Relaxed structures from a DFT study of these cases:
- cleavage on the (101) plane of ZrAl3 (I4/mmm); D023 structure
- the (101) surface of ZrAl3 (I4/mmm); D023 structure

They can include metastable forms, forms that only their symmetry keeps from distorting, and reference structures, such as a clean host or a free molecule. Many lattices were held, and may come from another functional. Learned potentials proposed many of the starting structures, and made any amorphous part.

A slab (24 Al and 8 Zr atoms), relaxed in r2SCAN with the first 8 atoms held:
32
Lattice="3.999 0 0 1.9995 8.8332 0 0 0 27.6" pbc="T T F"
Zr 3.999 3.8 12.12
Al 2 1.81 12.582
Zr 2 8.654 13.044
Al 3.999 6.453 13.556
Al 2 4.368 14.04
Al 3.999 2.263 14.53
Al 2 0.158 15.019
Al 2 6.906 15.503
Al 2 2.11 6.301
Al 3.999 0.381 6.604
Al 3.999 6.931 7.25
Al 2 5.05 7.754
Zr 3.999 2.898 8.205
Al 2 0.881 8.707
Zr 2 7.729 9.122
Al 3.999 5.534 9.677
Al 2 3.41 10.132
Al 3.999 1.353 10.613
Al 3.999 8.074 11.107
Al 2 5.986 11.602
Zr 3.999 4.702 16.046
Al 2 2.718 16.478
Zr 3.999 0.736 16.918
Al 3.999 7.357 17.461
Al 2 5.26 17.99
Al 3.999 3.17 18.489
Al 2 1.092 18.897
Al 2 7.793 19.368
Zr 3.999 5.582 19.946
Al 2 3.572 20.434
Zr 3.999 1.551 20.822
Al 3.999 8.31 21.101

A slab (24 Al and 8 Zr atoms), relaxed in r2SCAN with the first 8 atoms held:
32
Lattice="3.999 0 0 1.9995 8.8332 0 0 0 27.6" pbc="T T F"
Al 3.999 2.263 12.093
Al 2 0.158 12.582
Al 2 6.906 13.067
Zr 3.999 4.705 13.578
Al 2 2.716 14.04
Zr 3.999 0.726 14.503
Al 3.999 7.359 15.014
Al 2 5.273 15.499
Al 2 0.803 6.304
Zr 2 7.647 6.723
Al 3.999 5.525 7.32
Al 2 3.402 7.645
Al 3.999 1.39 8.021
Al 3.999 8.09 8.656
Al 2 5.967 9.152
Zr 3.999 3.765 9.718
Al 2 1.807 10.09
Zr 2 8.675 10.604
Al 3.999 6.461 11.108
Al 2 4.378 11.591
Al 3.999 3.177 16.004
Al 2 1.065 16.488
Al 2 7.803 16.951
Zr 3.999 5.591 17.481
Al 2 3.637 18.023
Zr 3.999 1.686 18.395
Al 3.999 8.266 18.868
Al 2 6.105 19.441
Al 3.999 4.101 20.124
Al 2 1.746 20.464
Al 2 8.736 20.757
Zr 3.999 6.705 21.259

A slab (24 Al and 8 Zr atoms), relaxed in r2SCAN with the first 8 atoms held:
32
Lattice="3.999 0 0 1.9995 8.8332 0 0 0 27.6" pbc="T T F"
Al 1.999 1.81 12.093
Zr 1.999 8.654 12.555
Al 3.999 6.453 13.067
Al 1.999 4.368 13.551
Al 3.999 2.263 14.04
Al 1.999 0.158 14.53
Al 1.999 6.906 15.014
Zr 3.999 4.705 15.526
Al 3.999 0.218 6.215
Al 3.999 6.974 6.776
Al 1.999 5.076 7.261
Zr 3.999 2.855 7.598
Al 1.999 0.848 8.086
Zr 1.999 7.691 8.749
Al 3.999 5.519 9.175
Al 1.999 3.416 9.579
Al 3.999 1.349 10.078
Al 3.999 8.115 10.634
Al 1.999 5.97 11.125
Zr 3.999 3.772 11.62
Al 1.999 2.736 16.008
Zr 3.999 0.747 16.435
Al 3.999 7.35 16.949
Al 1.999 5.245 17.501
Al 3.999 3.196 18
Al 1.999 1.162 18.399
Al 1.999 7.845 18.764
Zr 3.999 5.657 19.472
Al 1.999 3.598 19.962
Zr 3.999 1.575 20.332
Al 3.999 8.427 20.746
Al 1.999 6.889 21.218

A slab (48 Al and 16 Zr atoms), relaxed in r2SCAN with the first 16 atoms held:
64
Lattice="7.998 0 0 1.9995 8.8332 0 0 0 27.6" pbc="T T F"
Al 2 1.81 12.093
Al 5.999 1.81 12.093
Zr 2 8.654 12.555
Zr 5.999 8.654 12.555
Al 3.999 6.453 13.067
Al 7.998 6.453 13.067
Al 2 4.368 13.551
Al 5.999 4.368 13.551
Al 3.999 2.263 14.04
Al 7.998 2.263 14.04
Al 2 0.158 14.53
Al 5.999 0.158 14.53
Al 2 6.906 15.014
Al 5.999 6.906 15.014
Zr 3.999 4.705 15.526
Zr 7.998 4.705 15.526
Al 3.997 0.228 6.209
Al 7.996 0.228 6.209
Al 3.994 6.993 6.789
Al 7.993 6.993 6.789
Al 1.989 5.087 7.283
Al 5.988 5.087 7.283
Zr 3.996 2.841 7.601
Zr 7.995 2.841 7.601
Al 1.994 0.845 8.084
Al 5.993 0.845 8.084
Zr 1.994 7.694 8.747
Zr 5.993 7.694 8.747
Al 3.99 5.512 9.176
Al 7.989 5.512 9.176
Al 1.993 3.401 9.577
Al 5.992 3.401 9.577
Al 3.996 1.349 10.08
Al 7.995 1.349 10.08
Al 3.997 8.122 10.637
Al 7.996 8.122 10.637
Al 1.992 5.975 11.119
Al 5.991 5.975 11.119
Zr 3.996 3.77 11.625
Zr 7.995 3.77 11.625
Al 1.999 2.735 16.004
Al 5.998 2.735 16.004
Zr 4.001 0.752 16.436
Zr 8 0.752 16.436
Al 4.002 7.346 16.946
Al 8.001 7.346 16.946
Al 1.999 5.245 17.498
Al 5.998 5.245 17.498
Al 4.002 3.197 18.006
Al 8.001 3.197 18.006
Al 2.003 1.159 18.407
Al 6.002 1.159 18.407
Al 2 7.844 18.765
Al 5.999 7.844 18.765
Zr 4 5.657 19.461
Zr 7.999 5.657 19.461
Al 2.006 3.609 19.993
Al 6.005 3.609 19.993
Zr 4.002 1.582 20.339
Zr 8.001 1.582 20.339
Al 4.002 8.412 20.747
Al 8.001 8.412 20.747
Al 2.003 6.86 21.209
Al 6.002 6.86 21.209

A slab (48 Al and 16 Zr atoms), relaxed in r2SCAN with the first 16 atoms held:
64
Lattice="7.998 0 0 1.9995 8.8332 0 0 0 28.6" pbc="T T F"
Zr 3.999 3.8 12.604
Zr 7.998 3.8 12.604
Al 2 1.81 13.067
Al 5.999 1.81 13.067
Zr 2 8.654 13.529
Zr 5.999 8.654 13.529
Al 3.999 6.453 14.04
Al 7.998 6.453 14.04
Al 2 4.368 14.525
Al 5.999 4.368 14.525
Al 3.999 2.263 15.014
Al 7.998 2.263 15.014
Al 2 0.158 15.503
Al 5.999 0.158 15.503
Al 2 6.906 15.988
Al 5.999 6.906 15.988
Al 6.027 2.469 6.773
Al 7.543 0.413 7.202
Al 4.457 0.452 7.206
Al 8.005 7.066 7.729
Al 3.994 6.484 7.829
Al 6.124 5.009 8.242
Al 1.878 5.056 8.29
Zr 8.032 2.882 8.709
Zr 3.962 2.967 8.662
Al 2.017 0.838 8.783
Al 5.989 0.956 9.33
Zr 2.033 7.735 9.596
Zr 5.969 7.716 9.584
Al 7.992 5.562 10.171
Al 3.994 5.503 10.257
Al 1.996 3.421 10.617
Al 6.001 3.423 10.628
Al 8.048 1.347 11.087
Al 3.945 1.358 11.065
Al 4.002 8.085 11.574
Al 7.998 8.082 11.588
Al 1.983 6 12.096
Al 6.011 6 12.099
Zr 4.003 4.702 16.522
Zr 7.992 4.704 16.522
Al 1.999 2.729 16.962
Al 5.996 2.729 16.973
Zr 3.997 0.741 17.417
Zr 7.997 0.752 17.406
Al 4.011 7.349 17.937
Al 7.985 7.347 17.933
Al 1.995 5.244 18.449
Al 5.996 5.261 18.509
Al 3.999 3.195 18.959
Al 7.992 3.19 18.982
Al 1.998 1.11 19.38
Al 6 1.123 19.384
Al 1.995 7.859 19.729
Al 5.993 7.783 19.866
Zr 3.931 5.617 20.445
Zr 8.048 5.638 20.441
Al 1.98 3.579 20.928
Al 6.017 3.622 20.938
Zr 7.995 1.537 21.316
Zr 4.005 1.632 21.253
Al 4.107 8.366 21.692
Al 7.883 8.369 21.704
Al 1.992 7.024 22.191

A slab (48 Al and 16 Zr atoms), relaxed in r2SCAN with the first 16 atoms held:
64
Lattice="7.998 0 0 1.9995 8.8332 0 0 0 27.6" pbc="T T F"
Al 2 1.81 12.093
Al 5.999 1.81 12.093
Zr 2 8.654 12.555
Zr 5.999 8.654 12.555
Al 3.999 6.453 13.067
Al 7.998 6.453 13.067
Al 2 4.368 13.551
Al 5.999 4.368 13.551
Al 3.999 2.263 14.04
Al 7.998 2.263 14.04
Al 2 0.158 14.53
Al 5.999 0.158 14.53
Al 2 6.906 15.014
Al 5.999 6.906 15.014
Zr 3.999 4.705 15.526
Zr 7.998 4.705 15.526
Al 3.439 0.38 6.222
Al 0.685 0.451 6.172
Al 4.012 6.923 6.769
Al 7.985 6.56 6.871
Al 5.914 5.023 7.299
Al 2.076 5.054 7.303
Zr 3.98 2.859 7.659
Zr 7.998 2.916 7.652
Al 6.004 0.843 7.79
Al 1.994 0.952 8.431
Zr 1.982 7.721 8.656
Zr 6.02 7.719 8.676
Al 3.994 5.552 9.206
Al 7.996 5.505 9.282
Al 2.001 3.436 9.637
Al 5.985 3.403 9.601
Al 4.071 1.348 10.096
Al 7.919 1.351 10.084
Al 3.996 8.093 10.63
Al 8 8.1 10.611
Al 2.011 6.003 11.125
Al 5.98 5.995 11.118
Zr 4.004 3.777 11.638
Zr 7.989 3.777 11.629
Al 2 2.734 16.002
Al 5.999 2.734 16.001
Zr 4.002 0.753 16.435
Zr 7.999 0.753 16.437
Al 4 7.348 16.947
Al 8.002 7.349 16.944
Al 1.998 5.246 17.497
Al 5.998 5.247 17.495
Al 4.001 3.195 18.006
Al 7.999 3.196 18.003
Al 2.003 1.154 18.406
Al 6.001 1.154 18.407
Al 2.001 7.843 18.767
Al 5.999 7.847 18.764
Zr 4.002 5.659 19.454
Zr 7.994 5.655 19.457
Al 2.005 3.613 19.998
Al 6.002 3.61 19.998
Zr 4 1.579 20.336
Zr 8.001 1.584 20.334
Al 3.995 8.406 20.743
Al 8.005 8.406 20.749
Al 2.003 6.84 21.208
Al 6 6.861 21.208
